Simulation summary

1. Na₆Au₇ (#166): DFT (r2SCAN) theoretical density 9.27 g cm⁻³, formation energy with respect to competing phases 19 meV per atom, cohesive energy (E_coh) 2.68 eV per atom, DOS at E_F 0.24 per eV per atom